Calculated properties

free-standing (101) slab of monoclinic (P21/c) ZrO2 with 8 cation layers, with 3 adsorbed H2O per face in a 42 Å² surface unit cell by r²SCAN+rVV10 (remark: the same calculation in HSE06 missed its lab check; sensitive to the arrangement of H; the k-mesh can miss a band edge) → IE from the bulk valence band edge (two-face mean) 6.17 eV
t-Hf0.5Zr0.5O2 (101) slab in vacuum (P42/nmc, 6 cation layers), indexed on a 3.6 × 3.6 × 5.2 Å cell, Hf and Zr in alternate planes, 1×2 cell, bare, doped with 2 Y for Hf and 1 O vacancy per 90 Å² cell, dopants in the middle layers by one-shot HSE06 on r²SCAN+rVV10 orbitals and geometries (remark: not checked against measurements; the k-mesh can miss a band edge) → ionization potential, face with the higher vacuum level before doping 7.91 eV, IE on the side of the slab with the lower vacuum level before doping 7.82 eV, EA at the face with the higher vacuum level prior to doping 2.36 eV, electron affinity at the face with the lower pre-doping vacuum level 2.27 eV, calculated VBM–CBM gap (counting any surface states) 5.55 eV
free-standing (-111) slab of monoclinic (P21/c) HfO2 with 6 cation layers, each face with 2 H2O taken up, 2 Al-for-Hf substitution plus 1 O vacancy per 44 Å² cell, dopants at the surface by one-shot HSE06 on r²SCAN+rVV10 orbitals and geometries (remark: not checked against measurements; includes a lasting rearrangement of the host; sensitive to the arrangement of H; the k-mesh can miss a band edge) → vacuum level on the side nearer the dopants minus the valence band edge energy 6.45 eV, ionisation energy of the far face 7.27 eV, electron affinity (E_vac − EC), near-dopant face 0.80 eV, electron affinity Eea of the film face away from the dopants 1.62 eV, calculated VBM–CBM gap (counting any surface states) 5.65 eV
t-Hf0.5Zr0.5O2 (100) slab in vacuum (P42/nmc, 8 cation layers), indexed with a = 3.6 Å, b = 3.6 Å, c = 5.2 Å, alternating Hf/Zr layers, coverage of 5 H2O per 37 Å² surface cell on each side by one-shot HSE06 on r²SCAN+rVV10 orbitals and geometries (remark: this method missed its lab check; it may have no barrier to the lower form; some molecules are loosely bound and turn easily; sensitive to the arrangement of H; only metastable; the k-mesh can miss a band edge) → IE from the bulk valence band edge (two-face mean) 6.71 eV